TiS (P63/mmc)
functional: RPA@r2SCAN
heat of formation: -1.62 eV/atom
measured: formation enthalpy = -65 kcal/mol (298 K)

Sn$_6$TeSe (#25), superlattice with a 2 + 2 repeat
functional: DFT-r2SCAN
remark: doubtful: differences from other cells or methods may come from unequal k-meshes, smearings or other settings
heat of formation: -0.09 eV/atom

Hf3Nb3Sn2 (R32), 1 + 1 superlattice
functional: DFT-HSE06
heat of formation: -0.21 eV/atom

NbS (#187)
functional: DFT-r2SCAN
heat of formation: -1.08 eV/atom

MnFeAl$_4$ (#123)
functional: DFT-HSE06
heat of formation: 0.05 eV/atom

Mg$_2$PdAl (#194)
functional: r2SCAN-L
remark: doubtful: it includes the strain energy of another functional's geometry
heat of formation: -0.47 eV/atom

VGe$_2$ (#139)
functional: r2SCAN+SOC
heat of formation: -0.08 eV/atom

Ti$_2$Co$_2$SiGe (#26), superlattice with a 4 + 4 repeat
functional: DFT-r2SCAN
heat of formation: -0.67 eV/atom